{"formula": "pristine Al(111)", "case": "ordered monolayer of the phosphonic acid C2H7O3P (R-PO(OH)2 → RPO3H* + ½ H2, R = ethyl), areal density 4.15 nm⁻², 2-molecule supercell", "xc": "BEEF-vdW on rev-vdW-DF2 geometries", "remark": "not checked against measurements", "φ (uncoated substrate) [eV]": 4.27}